Simulation summary

compound & space group & functional & energy given off on taking up H2 [eV per molecule] & mass that the first step takes up as H2 [%] \\
\hline
Zr5ZnSb3 & P63/mcm & r²SCAN & 0.72 & 0.43 \\
Zr5CuSn3 & P63/mcm & r²SCAN & 1.34 & 0.13 \\